First-principles data

## bare, unpassivated amorphous InGaZnO₄, surface In atom (bonded to 4 O, and to Cl of the adsorbate; 1.1 Å below the adsorbate-free surface's top heavy atom) beside intact adsorbed AlCl3, coverage 0.86 per nm²
r²SCAN ΔSCF on r²SCAN+rVV10 geometries results
remark: its lab check passed, but had no case like this; one small patch, and a learned potential made the glass
ΔBE(In 3d5/2) vs. the substrate peak: 0.14 eV
initial-state contribution to the In 3d5/2 core-level shift relative to the substrate peak: 0.02 eV
In 3d5/2 core-level shift from the substrate line (final-state part only): 0.12 eV

## OH/H-terminated Si(100)-(2×1) (one of each per dimer, all OH on the same side of the dimer row), In atom (bonded to 3 C, and to O of the surface) of intact adsorbed InMe3, coverage 0.85 per nm²
PBEsol ΔSCF on r²SCAN+rVV10 geometries results
remark: not checked against measurements
binding-energy shift ΔEB of the In 3d5/2 peak from In with 3 C neighbours in trimethylindium vapour: -2.12 eV

## F-terminated bixbyite In₂O₃(111) (10.1 F nm⁻²), surface In atom (bonded to 3 O and 4 F; 1.9 Å below the surface's top heavy atom)
r²SCAN ΔSCF on r²SCAN+rVV10 geometries results
remark: its lab check passed, but had no case like this; one of several forms of this termination
ΔBE(In 3d5/2) vs. the substrate peak: 0.68 eV
initial-state contribution to the In 3d5/2 core-level shift relative to the substrate peak: 0.29 eV
In 3d5/2 core-level shift from the substrate line (final-state part only): 0.39 eV

## clean Rh(111), In atom (in CH3In; bonded to C, and to 3 Rh of the surface) of reacted InMe3 (split into CH3In (on Rh) and 2 × CH3 (on Rh)), coverage 1.01 per nm²
r²SCAN ΔSCF on r²SCAN+rVV10 geometries results
remark: not checked against measurements; other products may be lower
core-level In 3d5/2 binding-energy shift (relative to In bonded to 3 C in gaseous InMe3, after adding the adsorbate-free surface's work function): -1.69 eV
initial-state part of the In 3d5/2 shift (relative to In bonded to 3 C in gaseous InMe3, after adding the adsorbate-free surface's work function): 1.44 eV
final-state (screening) part of the In 3d5/2 shift (relative to In bonded to 3 C in gaseous InMe3, after adding the adsorbate-free surface's work function): -3.13 eV

## bare (110) face of InP, surface In atom (bonded to 3 P, and to Cl of the adsorbate; 0.3 Å below the adsorbate-free surface's top heavy atom) beside the adsorbed product of the step MoO2Cl2 → MoO2Cl* + Cl*, coverage 0.68 per nm²
r²SCAN ΔSCF on r²SCAN+rVV10 geometries results
remark: its lab check passed, but had no case like this; the product may have lower forms
ΔBE(In 3d5/2) vs. the substrate peak: 0.17 eV
initial-state contribution to the In 3d5/2 core-level shift relative to the substrate peak: -0.11 eV
In 3d5/2 core-level shift from the substrate line (final-state part only): 0.28 eV

## hydroxylated α-Al₂O₃(0001) (15.3 bridging OH/nm²), In atom (bonded to 3 C, and to O of the surface) of intact adsorbed InMe3, coverage 0.73 per nm²
PBEsol ΔSCF on r²SCAN+rVV10 geometries results
remark: not checked against measurements
binding-energy shift ΔEB of the In 3d5/2 peak from In with 3 C neighbours in trimethylindium vapour: -2.06 eV

## clean Ir(111), In atom (in C2H6In; bonded to 2 C, and to 3 Ir of the surface) of the adsorbed product of the step InMe3 → InMe2* + Me*, coverage 0.98 per nm²
RPBE ΔSCF on r²SCAN+rVV10 geometries results
remark: not checked against measurements; the product may have lower forms
core-level In 3d5/2 binding-energy shift (relative to In bonded to 3 C in gaseous InMe3, after adding the adsorbate-free surface's work function): -1.60 eV

## bare NiSi(010), in the setting Pnma, whose b is the shortest axis, In atom (bonded to Ni of the surface) of reacted InCl3 (split into In (on Ni) and 3 × Cl (on Si)), coverage 0.89 per nm²
PBEsol ΔSCF on r²SCAN+rVV10 geometries results
remark: not checked against measurements; the thin slab distorts; the surface is metastable, as it has a lower form; other products may be lower
In 3d5/2 chemical shift from indium bonded to 3 Cl in the free InCl₃ molecule, vacuum-referenced by adding the adsorbate-free surface's work function: -4.10 eV

## clean Mo(110), In atom (in CH3In; bonded to C, and to 4 Mo of the surface) of reacted InMe3 (split into CH3In (on Mo) and 2 × CH3 (on Mo)), coverage 0.89 per nm²
r²SCAN ΔSCF on r²SCAN+rVV10 geometries results
remark: not checked against measurements; other products may be lower
core-level In 3d5/2 binding-energy shift (relative to In bonded to 3 C in gaseous InMe3, after adding the adsorbate-free surface's work function): -2.43 eV
initial-state part of the In 3d5/2 shift (relative to In bonded to 3 C in gaseous InMe3, after adding the adsorbate-free surface's work function): 0.91 eV
final-state (screening) part of the In 3d5/2 shift (relative to In bonded to 3 C in gaseous InMe3, after adding the adsorbate-free surface's work function): -3.34 eV

## clean Cu(111), In atom (in C6H15InN; bonded to 2 C, and to 3 Cu of the surface) of reacted (3-dimethylaminopropyl)dimethylindium (split into C6H15InN (on Cu) and CH3 (on Cu)), coverage 1.14 per nm²
RPBE ΔSCF on r²SCAN+rVV10 geometries results
remark: not checked against measurements; other products may be lower
core-level In 3d5/2 binding-energy shift (relative to In bonded to 3 C and N in gaseous InMe2(dmp), after adding the adsorbate-free surface's work function): -0.76 eV

## a-Si₃N₄ with 4.3 NH₂/nm² and 4.3 NH/nm², In atom (in C2H6In; bonded to 2 C, and to 2 N of the surface) of reacted InMe3 (split into C2H6In (on N) and CH3 (on Si)), coverage 0.86 per nm²
r²SCAN ΔSCF on r²SCAN+rVV10 geometries results
remark: not checked against measurements; one small patch, and a learned potential made the glass; the surface is metastable, as it has a lower form; other products may be lower
binding-energy shift ΔEB of the In 3d5/2 peak from In with 3 C neighbours in trimethylindium vapour: -1.44 eV
initial-state part of the In 3d5/2 shift (relative to In bonded to 3 C in gaseous InMe3): -0.24 eV
final-state (screening) part of the In 3d5/2 shift (relative to In bonded to 3 C in gaseous InMe3): -1.20 eV

## pristine p(2×2)-reconstructed Ge(100) with buckled dimers, In atom (in C2H6In; bonded to 2 C, and to Ge of the surface) of reacted InMe3 (split into C2H6In (on Ge) and CH3 (on Ge)), coverage 0.78 per nm²
r²SCAN ΔSCF on r²SCAN+rVV10 geometries results
remark: not checked against measurements; other products may be lower
binding-energy shift ΔEB of the In 3d5/2 peak from In with 3 C neighbours in trimethylindium vapour: -1.23 eV
initial-state part of the In 3d5/2 shift (relative to In bonded to 3 C in gaseous InMe3): 1.11 eV
final-state (screening) part of the In 3d5/2 shift (relative to In bonded to 3 C in gaseous InMe3): -2.34 eV

## (2×2)-O/Ru(0001) (0.25 ML, hcp hollow), In atom (in CH3In; bonded to C, and to 3 Ru of the surface) of reacted InMe3 (split into CH3In (on Ru) and 2 × CH3 (on Ru)), coverage 0.99 per nm²
PBEsol ΔSCF on r²SCAN+rVV10 geometries results
remark: not checked against measurements; other products may be lower
core-level In 3d5/2 binding-energy shift (relative to In bonded to 3 C in gaseous InMe3, after adding the adsorbate-free surface's work function): -1.21 eV